First-principles data

Zr3Ti4NbN8 [Pm] by r²SCAN → near-Fermi-level density of states (DOS, window half-width ≈ 0.4 eV) 0.381 states/eV per atom
TiTaRe2 [Fm-3m], neutral Ti vacancy, 32-atom cell by rVV10 → near-Fermi-level density of states (DOS, window half-width ≈ 0.4 eV) 0.707 states/eV per atom